Q: What does transition-state theory on rev-vdW-DF2//r2SCAN+rVV10 give for the reaction CoCp2 → C10H9Co* + H* (by C-H scission, with the H going to the surface's N; CoCp2 = bis(cyclopentadienyl)cobalt) on clean TiN(100) surface (surface cell area 1.16 nm², p = 10 Pa) (remark: this method missed its lab check on sticking probabilities; the product can fall back, so it assumes a further step that takes 1 s; with estimated vibrations)?
A: The log10 of the net rate per site in s⁻¹, ignoring competing reactions (150 °C) is -15.9, the log10 of the net rate per site in s⁻¹, ignoring competing reactions (250 °C) is -15.4, the log10 of the net rate per site in s⁻¹, ignoring competing reactions (350 °C) is -15.1 and the log10 of the net rate per site in s⁻¹, ignoring competing reactions (450 °C) is -14.8.

Task: estimate the transition-state theory on ωB97M-V//r2SCAN+rVV10 result for the reaction O-H* + Hf(NEtMe)4 → O-Hf(NEtMe)3* + HNEtMe (Hf(NEtMe)4 = tetrakis(ethylmethylamido)hafnium) at a full inhibitor layer of ethanol (bound by EtOH + OH* → C2H5O* + H2O; 5.9 per nm²), less one molecule per cell, on amorphous HfO2 with 6.7 OH per 100 Å² of surface (surface cell area 1.19 nm², p = 10 Pa) (remark: not checked against measurements; crowded by its periodic images; one patch of a glass that a learned potential made; with estimated vibrations).
Answer: log10 of the net rate per site in s⁻¹, ignoring competing reactions (150 °C) -20.4, log10 of the net rate per site in s⁻¹, ignoring competing reactions (250 °C) -17.9 and log10 of the net rate per site in s⁻¹, ignoring competing reactions (350 °C) -16.2